Calculated properties

When OSiO(ads) → SiO(ads) + O(ads) on CoAl(110) with mixed Al/Co termination is calculated with optB88-vdW//rev-vdW-DF2 (remark: the same calculation in rev-vdW-DF2 missed its lab check), the E_a from the adsorbed reactant is 0.49 eV.

When the Ni(PF₃)₂* fragmentation step giving Ni(PF₃)* + PF₃* on a NiSi(111) slab with an Ni/Si mixed termination is calculated with RPBE//rev-vdW-DF2, the E_a from the adsorbed reactant is 0.44 eV.

We ran optB88-vdW//rev-vdW-DF2 on CH₃CH(CH₃)CHC(CH₃)CH₃* → CH₃C(CH₃)CHC(CH₃)CH₃* + H* on Ru(0001) (remark: the same calculation in rev-vdW-DF2 missed its lab check) and found that its E_a from the adsorbed reactant is 0.25 eV and its apparent activation barrier, referenced to the gas-phase reactant is -1.03 eV.

When SiI₃CH₃* → SiI₂CH₃* + I* on Cu(111) is calculated with r²SCAN+rVV10//rev-vdW-DF2 (remark: the same calculation in rev-vdW-DF2 missed its lab check), the E_a from the adsorbed reactant is 0.06 eV and the apparent activation barrier, referenced to the gas-phase reactant is -1.09 eV.

When HN(CH₃)₂(ads) → N(CH₃)₂(ads) + H(ads) on Ni-terminated δ-Ni₂Si(100) (axes b < a < c) is calculated with rev-vdW-DF2 (remark: this method missed its lab check), the E_a from the adsorbed reactant is 1.45 eV and the apparent activation barrier, referenced to the gas-phase reactant is -0.08 eV.

When dissociation of adsorbed cyclo[CH(SiH)CHCHCHCH] into adsorbed Cp and adsorbed SiH on Ru/Si-terminated CsCl-type RuSi(110) is calculated with r²SCAN+rVV10//rev-vdW-DF2 (remark: the same calculation in rev-vdW-DF2 missed its lab check; the saddle has no imaginary mode on a rigid slab), the E_a from the adsorbed reactant is 0.72 eV.

We ran r²SCAN+rVV10//rev-vdW-DF2 on the reaction CH2NH2* → CH2* + NH2* on Mo(110) (remark: the same calculation in rev-vdW-DF2 missed its lab check) and found that its E_a from the adsorbed reactant is 0.85 eV.

When the reaction SiCl3OC(CH3)(CHC(CH3)(O))* → SiCl2OC(CH3)(CHC(CH3)(O))* + Cl* on Si-terminated MnP-type RhSi(011) (axes b < a < c) is calculated with optB88-vdW//rev-vdW-DF2 (remark: the same calculation in rev-vdW-DF2 missed its lab check; a lower, chelated state may have been missed), the E_a from the adsorbed reactant is 0.88 eV.

We ran optB88-vdW//rev-vdW-DF2 on the reaction Al(iPr-amd)(C2H5)* → Al(C2H5)* + iPr-amd* on Al-terminated θ-CuAl2(001) (iPr-amd: N,N'-diisopropylacetamidinate) (remark: the same calculation in rev-vdW-DF2 missed its lab check; DFT didn't follow the whole path) and found that its E_a from the adsorbed reactant is 1.12 eV.

We ran r²SCAN+rVV10//rev-vdW-DF2 on the reaction NbH3Cp2* → NbH2Cp2* + H* on Si-terminated NbSi2(10-12) precovered with 4.9 I per nm² (2.05 nm² cell) (remark: the same calculation in rev-vdW-DF2 missed its lab check on clean surfaces' barriers; the surface itself rearranges; the barrier may be far too high, as the path may not begin at the reactant's lowest pose; the layer rearranges into a higher form than its reference, and a lower one may exist) and found that its E_a from the adsorbed reactant is 2.17 eV.

When the reaction Mo(OH)* → Mo* + OH* on Mo/Si-terminated tetragonal MoSi2(110) is calculated with RPBE//rev-vdW-DF2, the E_a from the adsorbed reactant is 1.17 eV.

We ran rev-vdW-DF2 on the reaction Ir(EtCp)(cod)* → Ir(cyclo[C(CHCH3)CHCHCHCH])(cod)* + H* on Ir(111) precovered with 3.7 NH per nm² (1.61 nm² cell, cod: 1,5-cyclooctadiene) (remark: this method missed its lab check on clean surfaces' barriers; the search may have missed a lower arrangement of the layer) and found that its E_a from the adsorbed reactant is 1.00 eV.

When the elementary step AlHF* + * → AlF* + H* on Al₃Ta(110) with Al termination is calculated with RPBE//rev-vdW-DF2 (remark: the saddle has no imaginary mode on a rigid slab; the top lies below the separated reactants or products), the E_a from the adsorbed reactant is 0.47 eV.

We ran optB88-vdW//rev-vdW-DF2 on dissociation of adsorbed CH₃CH into CH₃C* and H* on Si-terminated C54 TiSi₂(111) (remark: the same calculation in rev-vdW-DF2 missed its lab check) and found that its E_a from the adsorbed reactant is 0.63 eV.

When the elementary step SiHI* + * → SiI* + H* on Mo₅Si₃(110) with Si termination is calculated with RPBE//rev-vdW-DF2, the E_a from the adsorbed reactant is 0.33 eV.

When dissociation of adsorbed NHNH into 2 adsorbed NH on Rh(111) is calculated with RPBE//rev-vdW-DF2, the E_a from the adsorbed reactant is 0.89 eV and the apparent activation barrier, referenced to the gas-phase reactant is -0.19 eV.